First-principles data

monoclinic NiWO4 (0 1 0) surface by HSE06, as a correction to r2SCAN+rVV10 -> HSE06-calculated ionization energy (IE) 7.46 eV, hybrid-functional (HSE06) electron affinity at the most stable facet 3.56 eV